Calculated properties

Compound, Symmetry, Theory, Result
BaRuY₃, P6₃/mmc, r2SCAN, site moments (Ba) 0.05 μB; site moments (Y) 0.04 μB; site moments (Ru) -0.04 μB
Li₄Np₃S₈Y, R3̄m, r2SCAN, site moments (Y) 0.03 μB; site moments (Np) 3.61 μB